{"formula": "wurtzite AlN with Ca on 16.7% of the cation sites and Zr on 16.7% of the cation sites", "case": "(0001) film at 0% biaxial strain, one quasi-random Al32Ca8Zr8N48 cell, single domain", "xc": "r²SCAN+rVV10", "remark": "not checked against measurements", "piezoelectric tensor element e33 [C/m2]": 1.80, "piezoelectric tensor element e31 [C/m2]": -0.75, "piezoelectric tensor element e15 [C/m2]": -0.33, "piezoelectric stress constant e31,f of a clamped thin film [C/m2]": -1.70}
{"formula": "wurtzite-type GaN", "case": "(0001)-oriented film, ε = -1% (biaxial), monodomain", "xc": "PBEsol", "remark": "not checked against measurements", "piezoelectric tensor element e33 [C/m2]": 0.65, "piezoelectric tensor element e31 [C/m2]": -0.53, "piezoelectric tensor element e15 [C/m2]": -0.35, "piezoelectric stress constant e31,f of a clamped thin film [C/m2]": -0.69}